DFT results

When the reaction Al(CH3COO)3* + 3 H* (on O) → Al vacancy holding 3 H + Al(CH3COO)3(g) at a top Al atom (originally bonded to 3 O) on unmodified α-Al2O3(0001) surface (1.37 nm² slab cell) is calculated with RPBE//r²SCAN+rVV10 (remark: not checked against measurements; a state may be metastable), the desorption energy of the volatile etch product is 3.81 eV.
When the reaction Al(THF)* + 3 F* → Al vacancy + AlF3(THF)(g) at a top Al atom (originally bonded to 5 F) on α-AlF3(01-12) at its fivefold site (1.92 nm² cell) is calculated with HSE06-D3(BJ)//r²SCAN+rVV10 (remark: not checked against measurements), the desorption energy of the volatile etch product is 5.44 eV.
We ran r²SCAN+rVV10 on the reaction Hf(PEt3)* + 4 Cl* → Hf vacancy + HfCl4(PEt3)(g) at a top Hf atom (originally bonded to 4 O and 3 Cl) on Cl-terminated (-111) surface of monoclinic HfO2 with 9.2 Cl atoms per nm² (1.31 nm² slab cell) (remark: not checked against measurements; a state may be metastable; includes the strain of a crowded layer; may include a rearrangement of the surface) and found that its desorption energy of the volatile etch product is 1.89 eV.
When the reaction Zr* + 4 F* → ZrF4(g) at the added Zr atom (originally bonded to 6 F) on β-ZrF4(100) with one added ZrF4 unit (1.54 nm² cell) is calculated with ωB97M-V//r²SCAN+rVV10 (remark: not checked against measurements), the desorption energy of the volatile etch product is 2.04 eV.
When the reaction Hf(HCOO)3* + F* → Hf vacancy + HfF(HCOO)3(g) at a top Hf atom (originally bonded to 6 F) on a-HfF4 (1.39 nm² slab cell) is calculated with r²SCAN+rVV10 (remark: not checked against measurements; one site of one small amorphous model), the desorption energy of the volatile etch product is 3.96 eV.
When the reaction Zr(HCOO)* + 3 F* → Zr vacancy + ZrF3(HCOO)(g) at a top Zr atom (originally bonded to 6 F) on β-ZrF4 (100) surface (1.54 nm² slab cell) is calculated with r²SCAN+rVV10 (remark: not checked against measurements), the desorption energy of the volatile etch product is 4.17 eV.
We ran ωB97M-V//r²SCAN+rVV10 on the reaction ScCl3* → Sc vacancy + ScCl3(g) at a top Sc atom (originally bonded to 6 F) on sixfold-coordinated site on ScF3(100) (1.62 nm² slab cell) (remark: not checked against measurements; a state may be metastable; includes a rearrangement of the surface; the vacancy's form may be peculiar to r2SCAN+rVV10) and found that its desorption energy of the volatile etch product is 4.34 eV.